DFT results

Within r2SCAN, PdIrHf2 (No. 12) is found to have a mean Bader effective charge QB of Hf of 1.71 e, a mean Bader effective charge QB of Ir of -1.96 e and a mean Bader effective charge QB of Pd of -1.45 e.

V2PdS5 (No. 12) was studied in r2SCAN, where its mean Bader effective charge QB of Pd equals 0.34 e, its mean Bader effective charge QB of V equals 1.52 e and its mean Bader effective charge QB of S equals -0.68 e.

Within r2SCAN, Zn4AgPt (No. 12) is found to have a mean Bader effective charge QB of Pt of -0.93 e, a mean Bader effective charge QB of Ag of -0.34 e and a mean Bader effective charge QB of Zn of 0.32 e.

Ba4Si2Te5Se3 (No. 1) was studied in r2SCAN+rVV10, where its mean Bader effective charge QB of Ba equals 1.45 e, its mean Bader effective charge QB of Si equals 1.47 e, its mean Bader effective charge QB of Te equals -0.98 e and its mean Bader effective charge QB of Se equals -1.28 e.

Ni5ScSb (No. 123) was studied in r2SCAN, where its mean Bader effective charge QB of Sc equals 1.51 e, its mean Bader effective charge QB of Ni equals -0.34 e and its mean Bader effective charge QB of Sb equals 0.19 e.

MgGeSiO5 (No. 15) was studied in r2SCAN, where its mean Bader effective charge QB of Mg equals 1.77 e, its mean Bader effective charge QB of Ge equals 2.65 e, its mean Bader effective charge QB of Si equals 3.32 e and its mean Bader effective charge QB of O equals -1.55 e.

ZnAgLa4 (No. 123) was studied in r2SCAN, where its mean Bader effective charge QB of La equals 0.68 e, its mean Bader effective charge QB of Ag equals -1.42 e and its mean Bader effective charge QB of Zn equals -1.32 e.

AlMgBa2 (No. 63) was studied in r2SCAN, where its mean Bader effective charge QB of Ba equals 0.95 e, its mean Bader effective charge QB of Mg equals 0.54 e and its mean Bader effective charge QB of Al equals -2.44 e.